With HSE06-D3(BJ), we obtain for the band of the Hf-Cl stretch of Cl bonded to Hf (one mode per cell) at the reacting site after the step O-HfCl3* + H2 → O-HfHCl2* + HCl (earlier: HfCl4 binds at O-H and loses Cl as HCl) on α-cristobalite SiO₂(101) surface with 4.9 single silanol groups per nm² (lateral cell size 1.6 nm²) (remark: the product may have lower forms) an average length of the stretching bonds of 2.314 angstrom.